Computed values

| crystal | space group | functional | result |
|---|---|---|---|
| monoclinic C4H4CoN2O10V4 | P21/m | r²SCAN+rVV10 | site-resolved magnetic moment (Co) 2.48 μ_B |
| monoclinic Ca4NiPt | C2/c | DFT-r2SCAN | site-resolved magnetic moment (Ni) 0.20 μ_B |
| tetragonal Cs3MnBr7 | P4/mbm | r²SCAN+U+rVV10 | site-resolved magnetic moment (Mn) 3.55 μ_B |
| La6Si2C | P21/c | DFT-r2SCAN | site-resolved magnetic moment (C) -0.06 μ_B |
| triclinic Li2TlReCl8 | P-1 | r²SCAN+rVV10 | site-resolved magnetic moment (Tl) -0.18 μ_B; site-resolved magnetic moment (Re) 1.59 μ_B |
| tetragonal Ce2EuS2F4 | I4/mmm | DFT-r2SCAN | site-resolved magnetic moment (Ce) 1.01 μ_B; site-resolved magnetic moment (Eu) 6.62 μ_B |
| tetragonal Hf2FeNi9 | P4/mmm | DFT-r2SCAN | site-resolved magnetic moment (Fe) 3.32 μ_B |
| trigonal Rb3Li2PuF9 | P-3m1 | r²SCAN+U | site-resolved magnetic moment (Pu) 3.50 μ_B |
| quadruple perovskite YCu3Mn4O12 | - | r²SCAN+U | site-resolved magnetic moment (Cu) -0.64 μ_B; site-resolved magnetic moment (Mn) 2.88 μ_B; site-resolved magnetic moment (O) -0.10 μ_B |
| monoclinic CePaV2O8 | C2 | r²SCAN+U | site-resolved magnetic moment (Ce) 0.20 μ_B; site-resolved magnetic moment (Pa) 0.06 μ_B |
| tetragonal FeRh2Pt6 | P42/mnm | DFT-r2SCAN | site-resolved magnetic moment (Fe) 3.51 μ_B; site-resolved magnetic moment (Rh) 0.57 μ_B |
| hexagonal SrYbSi4N7 | P63mc | DFT-r2SCAN | site-resolved magnetic moment (Yb) 0.92 μ_B |
| rhombohedral K2Eu(CO3)2 | R-3m | DFT-r2SCAN | site-resolved magnetic moment (Eu) 6.73 μ_B |
| rhombohedral K3U3GeS8 | R-3m | r²SCAN+rVV10 | site-resolved magnetic moment (U) 2.14 μ_B |
| orthorhombic Hf3Co4Ge2Si2 | Immm | DFT-r2SCAN | site-resolved magnetic moment (Co) 0.62 μ_B |
| monoclinic K2LiTiBr6 | P21/c | r²SCAN+U+rVV10 | site-resolved magnetic moment (Ti) 0.89 μ_B |